First-principles data

crystal  symmetry  functional  remark  result
Ni5O6  C2/m  HSE06 hybrid DFT  -  electronic part of the relative permittivity (ε$_{el}$) 6.57; index of refraction (n) 2.56; birefringence magnitude 0.347; sub-bandgap reflectance 0.192; electronic contribution to the polarizability 16.4 Å³ per formula unit
CaNi$_3$(P$_2$O$_7$)$_2$  P2$_1$/c  r²SCAN+U  -  Ca rms displacement from equilibrium along a, ⟨u_a²⟩^(1/2), at 298 K 0.083 Å; root mean square displacement (RMSD) of Ca along the crystallographic b axis at 298 K 0.097 Å; rms displacement of Ca along c at 298 K 0.100 Å; Ni rms displacement from equilibrium along a, ⟨u_a²⟩^(1/2), at 298 K 0.071 Å; root mean square displacement (RMSD) of Ni along the crystallographic b axis at 298 K 0.069 Å; rms displacement of Ni along c at 298 K 0.070 Å
NiVO3  P-1  r²SCAN+U  -  root-mean-square displacement of Ni along one axis at 0 K 0.039 Å; root-mean-square displacement of V along one axis at 0 K 0.037 Å; root-mean-square displacement of O along one axis at 0 K 0.052 Å
YAg$_6$F$_{12}$  R-3  r2SCAN meta-GGA  has imaginary modes; without LO-TO splitting  maximum zone-center phonon frequency (no LO-TO splitting) 492 cm-1